{"formula": "orthorhombic HfGeSi2O8", "sg": "Pmm2", "case": "superlattice with 2/2 periodicity", "xc": "PBEsol", "mean distance from Hf to its 6 nearest neighbours [Å]": 2.016}
{"formula": "Hf2NbWO8", "sg": "P1", "case": "2 + 2 superlattice", "xc": "PBE", "mean distance from Nb to its 7 nearest neighbours [Å]": 2.124}
{"formula": "SnS2", "case": "2D form, untwisted bilayer, S over a subsurface S site of the other layer", "xc": "HSE06", "ionization potential [eV]": 7.32}
{"formula": "monoclinic TaNbMo2As4", "sg": "Pm", "case": "superlattice with 1/1 periodicity", "xc": "PBEsol", "calculated band gap [eV]": 0.00}
{"formula": "tetragonal Al3PAs2", "sg": "I-4m2", "xc": "MACE-MPA-0 (machine-learned potential)", "volume [Å³/atom]": 22.4}
{"formula": "ZrS2", "case": "2D form, untwisted bilayer, S over a subsurface S site of the other layer", "xc": "HSE06", "ionization potential [eV]": 7.02}
{"formula": "YScAlInN4", "sg": "Pm", "case": "2 + 2 superlattice", "xc": "PBE", "volume [Å³/atom]": 12.5}
{"formula": "Sb2Se2Te", "case": "sheet, two layers, parallel, Se over Se", "xc": "LDA", "remark": "doubtful", "ionization potential [eV]": 4.88}
{"formula": "Sb2SeTe2", "case": "2D form, bilayer, 180° twist, Te on top of Se", "xc": "LDA", "remark": "doubtful", "electron affinity [eV]": 5.02}
{"formula": "PbCl2", "case": "2D form, bilayer, 0° twist, Cl atop Pb", "xc": "rev-vdW-DF2", "electron affinity [eV]": 4.48}
{"formula": "orthorhombic Pb2BiTaO6", "sg": "Amm2", "xc": "HSEsol", "calculated band gap [eV]": 2.35}
{"formula": "cubic MgInNb6", "sg": "Pm-3", "case": "superlattice with 1/1 periodicity", "xc": "PET-MAD-S 1.6 (machine-learned potential)", "formation energy [eV/atom]": 0.10}
{"formula": "monoclinic PtAg2Au2", "sg": "P2/c", "case": "superlattice with 2/2 periodicity", "xc": "EAM (force field)", "volume [Å³/atom]": 16.3}
{"formula": "monoclinic GaAlSb2", "sg": "Cm", "xc": "HSE06@PBE", "calculated band gap [eV]": 1.18}
{"formula": "MgZnCd2O4", "sg": "P4/mmm", "case": "1 + 1 superlattice", "xc": "LDA", "density of states within about 0.4 eV of the Fermi level [states/eV per atom]": 0.031}
{"formula": "tetragonal NiAuMgZn", "sg": "P4/mmm", "case": "superlattice with 2/2 periodicity", "xc": "PBE", "density [g/cm³]": 9.502, "mean distance to the nearest neighbour [Å]": 2.680, "lattice constant a [Å]": 4.095, "mean distance from Zn to its 12 nearest neighbours [Å]": 2.739, "mean distance from Mg to its 12 nearest neighbours [Å]": 2.827}
{"formula": "BaSrCa2N2Cl2", "sg": "R3m", "case": "2 + 2 superlattice", "xc": "PBE+D3(BJ)", "electron effective mass [m_e]": 1.08}
{"formula": "rhombohedral Ni2SeS", "sg": "R3m", "case": "superlattice with 1/1 periodicity", "xc": "PET-OMat-S (machine-learned potential)", "formation energy [eV/atom]": -0.31}
{"formula": "rhombohedral NaLiTaNbO6", "sg": "R3", "case": "superlattice with 1/1 periodicity", "xc": "PBEsol", "formation energy [eV/atom]": -2.68}
{"formula": "tetragonal Ru4Zn2SnGe", "sg": "P4/mmm", "case": "superlattice with 2/2 periodicity", "xc": "r2SCAN", "formation energy [eV/atom]": -0.04}
{"formula": "cubic AlCNi3", "sg": "Pm-3m", "xc": "LDA", "density of states within about 0.4 eV of the Fermi level [states/eV per atom]": 0.455}
{"formula": "NiClBr", "case": "sheet, two layers, turned 180°, Cl over Cl", "xc": "PBE+D3(BJ)", "remark": "doubtful", "electron affinity [eV]": 4.99}
{"formula": "orthorhombic Y2Al2SiGe", "sg": "Amm2", "case": "superlattice with 1/1 periodicity", "xc": "LDA", "volume [Å³/atom]": 18.9}
{"formula": "hexagonal WMoS4", "sg": "P-6m2", "xc": "PET-OMAD-S+D3(BJ) (machine-learned potential)", "formation energy [eV/atom]": -1.06}
{"formula": "TaWMo2As4", "sg": "Pmm2", "xc": "SevenNet-l3i5 (machine-learned potential)", "shear modulus (Hill average) [GPa]": 53.07, "Young's modulus (Hill average) [GPa]": 140.2, "highest zone-centre vibration of the computed cell [cm⁻¹]": 264.2, "Poisson's ratio (Hill average)": 0.321, "longitudinal speed of sound in a polycrystal [km/s]": 4.358, "transverse speed of sound in a polycrystal [km/s]": 2.237}
{"formula": "Ga2SeS", "case": "2D form, bilayer, 0° twist, S atop Se", "xc": "PBE+D3(BJ)", "binding energy of the two layers [J/m²]": 0.196}
{"formula": "PdPtGeSi", "sg": "Pm", "case": "2 + 2 superlattice", "xc": "PET-OMAD-S (machine-learned potential)", "formation energy [eV/atom]": -0.59}
{"formula": "orthorhombic ZrTiGe2", "sg": "Pmma", "xc": "PBEsol", "formation energy [eV/atom]": -0.59}
{"formula": "LaScTa2O8", "sg": "I-4", "xc": "SevenNet-l3i5 (machine-learned potential)", "formation energy [eV/atom]": -3.14}
{"formula": "BaAuBi", "sg": "P63/mmc", "xc": "RPBE", "shear modulus (Hill average) [GPa]": 20.51, "Young's modulus (Hill average) [GPa]": 51.91, "elastic constant C11 [GPa]": 85.05, "elastic constant C12 [GPa]": 40.12, "elastic constant C13 [GPa]": 15.10, "elastic constant C33 [GPa]": 46.79}
{"formula": "orthorhombic AlGaAsP", "sg": "Pmm2", "case": "superlattice with 4/4 periodicity", "xc": "PBE", "electron effective mass [m_e]": 0.17}
{"formula": "trigonal In2MnAlO6", "sg": "P-3m1", "case": "superlattice with 2/2 periodicity", "xc": "r2SCAN", "density of states within about 0.4 eV of the Fermi level [states/eV per atom]": 0.063, "spin polarisation near the Fermi level [%]": 88.44, "largest spin moment on one atom [μB]": 3.712}